DFT results

- LaNiRuP2 (I-4m2): r2SCAN Im ε_inter at ħω = 3 eV 12, Im ε_inter at ħω = 5 eV 9.3
- K6(SeO5)(SeO4) (No. 92): r2SCAN average volume per atom 16.9 A^3/atom
- Hf4BiAsP2 (No. 187): r2SCAN Im ε_inter at ħω = 0.5 eV 60, Im ε_inter at ħω = 0.75 eV 44, Im ε_inter at ħω = 1 eV 35, Im ε_inter at ħω = 1.25 eV 30, Im ε_inter at ħω = 1.5 eV 25, Im ε_inter at ħω = 2 eV 15
- ScNbSi2 (No. 13): r2SCAN N(E_F) 0.38 per eV per atom
- RhAsO4 (No. 65): r2SCAN 2p-projected electron count per O site in the occupied bands 4.8, occupied O 2p band centre relative to E_F -5.16 eV
- Ni2VS3 (No. 11): r2SCAN+rVV10 elastic constant C11 49.3 GPa, elastic constant C12 24.2 GPa, elastic constant C13 34.5 GPa, elastic constant C22 125 GPa, elastic constant C23 36.5 GPa, elastic constant C33 109 GPa
- MgAu2Al (P63/mmc): r2SCAN bulk modulus 112 GPa
- Nb3V4Sn2 (No. 164): r2SCAN 5p-projected electron count per Sn site in the occupied bands 3.1, occupied Sn 5p band centre relative to E_F -3.77 eV
- ZnSnF4 (No. 15): r2SCAN mean Bader atomic volume of zinc 8.9 Å^3, mean Bader atomic volume of tin 19.9 Å^3, mean Bader atomic volume of fluorine 13.9 Å^3
- Sc2Mn4Al3C3 (No. 15): r2SCAN 3d-projected electron count per Sc site in the occupied bands 1.9, occupied Sc 3d band centre relative to E_F -2.62 eV, 3d-projected electron count per Mn site in the occupied bands 5.7, occupied Mn 3d band centre relative to E_F -2.78 eV, 3p-projected electron count per Al site in the occupied bands 2.5, occupied Al 3p band centre relative to E_F -3.51 eV
- Mg3Zn11 (No. 71): r2SCAN average volume per atom 15.9 A^3/atom
- YPdTl (P-62m): r2SCAN color coordinate L* 77, a* (CIELAB colour) -1, CIE 1976 b* coordinate 4, CIELAB chroma 4
- Au8Ga (Immm): r2SCAN Im ε_inter at ħω = 0.5 eV 141, Im ε_inter at ħω = 0.75 eV 47, Im ε_inter at ħω = 1 eV 20, Im ε_inter at ħω = 1.25 eV 11, Im ε_inter at ħω = 1.5 eV 8.1, Im ε_inter at ħω = 2 eV 4.9
- Fe2PtO6 (No. 58): r2SCAN+U Fe–O nearest-neighbor distance 1.89 angstrom, Pt–O nearest-neighbor distance 1.96 angstrom
- Li4MgReO6 (No. 5): r2SCAN energy separation to the next valence band of the same spin 2.28 eV
- Cs7Fe4Te8 (Cc): r2SCAN+rVV10 ΔE_hull 0.0 meV atom⁻¹, cohesive energy E_c 3.25 eV atom⁻¹, density 4.72 g cm⁻³, heat of formation with spin-orbit effects included -0.866 eV atom⁻¹